First-principles data

| Formula | Symmetry | Case | Theory | Remark | Result |
|---|---|---|---|---|---|
| orthorhombic PtRu6Nb5 | Immm, #71 | - | HSE06 | - | average DOS within approximately ±0.4 eV of the Fermi level 0.437 states/eV per atom |
| tetragonal AgPd2Se4 | I4_1/amd, #141 | In-for-Ag substitution (In_Ag), 1/4 substitution | v2-sregTM | - | average DOS within approximately ±0.4 eV of the Fermi level 0.530 states/eV per atom |
| orthorhombic Pt8PdNi7 | Fmmm, #69 | near configuration | HSE06 | doubtful: the run may have ended in a false, metastable or unconverged electronic or spin state | average DOS within approximately ±0.4 eV of the Fermi level 0.374 states/eV per atom; spin polarization around the Fermi energy -31.66 %; total spin magnetic moment of the cell 23.12 Bohr magnetons; largest local magnetic moment (spin contribution) 1.378 Bohr magnetons |
| cryolite-type NiNa3F6 | - | - | PBEsol | - | average DOS within approximately ±0.4 eV of the Fermi level 0.216 states/eV per atom; spin polarization around the Fermi energy 90.79 %; largest local magnetic moment (spin contribution) 0.764 Bohr magnetons |
| La2Ni2GeAs | P-6m2 | Ce substituting for La, 1 in 8 | PBEsol | - | average DOS within approximately ±0.4 eV of the Fermi level 0.959 states/eV per atom |
| FeSi2 | P4/mmm | - | r2SCAN-L | - | average DOS within approximately ±0.4 eV of the Fermi level 0.415 states/eV per atom |
| tetragonal Rh4MgCa2As3 | P-4m2, #115 | P-for-As substitution (P_As) (4-fold site), 1/12 substitution | HSEsol | - | average DOS within approximately ±0.4 eV of the Fermi level 0.284 states/eV per atom |
| trigonal Ti2TaSiC4 | P3m1, #156 | B-for-C substitution (B_C) (next to 3 Si and 1 Ta), 1/16 substitution | PBEsol | - | average DOS within approximately ±0.4 eV of the Fermi level 0.242 states/eV per atom |
| trigonal Pt4S3Te5 | P3m1, #156 | Se-for-Te substitution (Se_Te) (site 2 of 5), 1/20 substitution | SCAN+rVV10 | - | average DOS within approximately ±0.4 eV of the Fermi level 0.321 states/eV per atom |
| rhombohedral Sb3Se4 | R-3m, #166 | P-for-Se substitution (P_Se) (3-fold site), 1/16 substitution | BEEF-vdW | - | average DOS within approximately ±0.4 eV of the Fermi level 0.337 states/eV per atom |
| trigonal PtCaGe | P31m, #157 | neutral Pt self-interstitial (Pt_i), 27 atoms/cell | TM | - | average DOS within approximately ±0.4 eV of the Fermi level 0.362 states/eV per atom |
| trigonal Al3Cu2 | P-3m1, #164 | Zn-for-Al substitution (Zn_Al) (6-fold site), 1/18 substitution | r2SCAN | - | average DOS within approximately ±0.4 eV of the Fermi level 0.231 states/eV per atom |
| spinel Ti2MgO4 | - | Mn-for-Ti substitution (Mn_Ti), x_Mn = 25% | vdW-DF2 | - | average DOS within approximately ±0.4 eV of the Fermi level 0.435 states/eV per atom; spin polarization around the Fermi energy 27.10 %; total spin magnetic moment of the cell 6.25 Bohr magnetons; largest local magnetic moment (spin contribution) 4.262 Bohr magnetons |
| monoclinic SnLa3O3 | C2/m, #12 | In-for-Sn substitution (In_Sn), 1/4 substitution | PBEsol | doubtful: the average over energy may be far from the value at the Fermi level itself, and can even change the other way | average DOS within approximately ±0.4 eV of the Fermi level 0.238 states/eV per atom |
| In5AlAs6 | P-1 | neutral Al interstitial, 36-atom cell | rev-vdW-DF2 | - | average DOS within approximately ±0.4 eV of the Fermi level 0.422 states/eV per atom |
| tetragonal NiPt9Si5 | I-4m2, #119 | - | PBEsol | - | average DOS within approximately ±0.4 eV of the Fermi level 0.318 states/eV per atom |
| CaFe2Si2 | I4/mmm | neutral Fe vacancy, 25-atom cell | HSE06 | - | average DOS within approximately ±0.4 eV of the Fermi level 0.360 states/eV per atom; spin polarization around the Fermi energy 7.25 %; total spin magnetic moment of the cell 23.84 Bohr magnetons; largest local magnetic moment (spin contribution) 2.962 Bohr magnetons |
| monoclinic Ga2Ni4Y2Sr | C2/m, #12 | - | MS-PBEl | - | average DOS within approximately ±0.4 eV of the Fermi level 0.639 states/eV per atom |
| trigonal AlMoNb2C2 | P3m1, #156 | neutral antisite Mo on the Al sublattice (Mo_Al) (next to 6 Al, 3 Mo and 3 Nb), 48 atoms/cell | PBEsol | - | average DOS within approximately ±0.4 eV of the Fermi level 0.462 states/eV per atom |
| monoclinic W2Nb4C5 | C2, #5 | vanadium-for-W substitution, x_V = 16.7% | HSE06 | - | average DOS within approximately ±0.4 eV of the Fermi level 0.316 states/eV per atom |
| orthorhombic Nb5Ta3Si6 | Amm2, #38 | - | PBEsol | - | average DOS within approximately ±0.4 eV of the Fermi level 0.528 states/eV per atom; mixing enthalpy with respect to I4/mmm Nb4Si3 and I4/mmm Ta4Si3 0.443 meV/atom |
| tetragonal Ag4RhSc5 | P4/mmm, #123 | - | r2SCAN+D3(BJ) | - | average DOS within approximately ±0.4 eV of the Fermi level 0.771 states/eV per atom |
| orthorhombic Cu5Rh | Cmmm, #65 | neutral antisite Rh on the Cu sublattice (Rh_Cu) (site 3 of 3), 36 atoms/cell | r2SCAN+SOC | - | average DOS within approximately ±0.4 eV of the Fermi level 0.590 states/eV per atom |
| Cu11Ga3 | Pm | Si substituting for Ga (site 1 of 2), 1 in 6 | HSEsol | - | average DOS within approximately ±0.4 eV of the Fermi level 0.228 states/eV per atom |